Task: estimate the r2SCAN ΔSCF on r2SCAN+rVV10 geometries result for a surface O atom (bonded to H and 2 La, and to Zr of the adsorbate; donating an H bond to O; 0.1 Å below the adsorbate-free surface's top heavy atom) beside the adsorbed product of the step O-H* + O-Zr(C5H5)(NMe2)2* → (O)2Zr(C5H5)(NMe2)* + HNMe2 (earlier: ZrCp(NMe2)3 binds at O-H and loses NMe2 as HNMe2) on hydroxylated h-La2O3(0001) with 10.0 OH nm⁻² (adsorption density 0.83 nm⁻²) (remark: its lab check passed, but had no case like this; one of several forms of this termination; the surface is metastable, as it has a lower form; the substrate's O line converged slowly; the product may have lower forms).
Answer: initial-state part of the O 1s shift (relative to the substrate's own line) 1.37 eV